[r2SCAN] amorphous In-Ga-Zn-O (In:Ga:Zn = 2:1:1), O atom (bonded to 2 Ga and 2 Zn; 2.92 Å from the defect) at an O vacancy (charge 0; the missing O was bonded to 2 Ga and 1 Zn; nearest metals Zn at 1.5 Å, Ga at 1.6 Å, Ga at 2.3 Å, Ga at 2.5 Å and Ga at 3.4 Å) (remark: not checked against measurements; a learned potential made the glass; with the core hole its sign may differ): ΔEB(O 1s, initial state) with respect to the pristine-film O average = 0.34 eV, ΔEB(O 1s, initial state) with respect to the same site in the defect-free cell = -0.07 eV